DFT results

* C15 HfV<sub>2</sub>: revTPSS density of states at the Fermi level 2.493 states/eV per atom
* WC-type TaN: PW91 density of states at the Fermi level 0.030 states/eV per atom
* InBi (Pmmn): vdW-DF2 density of states at the Fermi level 0.566 states/eV per atom, mean Fermi velocity 8.643 10⁵ m/s
* ordered GaP<sub>0.5</sub>Sb<sub>0.5</sub> (R-3m): SCAN density of states at the Fermi level 0.406 states/eV per atom, mean Fermi velocity 11.93 10⁵ m/s
* Pt<sub>5</sub>NiGe<sub>2</sub>Si<sub>2</sub> (Cm), (001) in-plane biaxial strain of -3%: GGA-PBEsol density of states at the Fermi level 0.314 states/eV per atom
* Rb2VPAs (Immm), at 4.5 GPa: DFT-LDA density of states at the Fermi level 0.393 states/eV per atom, spin polarisation near the Fermi level 32.39 %, largest spin moment on one atom 1.960 μB
* ZrN (Fm-3m), at 9 GPa: GGA-PBEsol density of states at the Fermi level 0.323 states/eV per atom, mean Fermi velocity 10.48 10⁵ m/s, shear modulus (Hill average) 177.5 GPa, Young's modulus (Hill average) 446.8 GPa, elastic constant C11 677.6 GPa, elastic constant C12 124.2 GPa [expt.: ZrN (fcc, Fm-3m) at ambient pressure: Young's modulus 510 GPa; ZrN (rock salt, Fm-3m) at ambient pressure: shear modulus 153 GPa (average shear modulus), C11 471 GPa, C12 88 GPa]
* MnPdPtNi (Pmmm), at 4 GPa: LAK density of states at the Fermi level 0.429 states/eV per atom, mean Fermi velocity 5.190 10⁵ m/s, spin polarisation near the Fermi level -31.63 %, largest spin moment on one atom 3.965 μB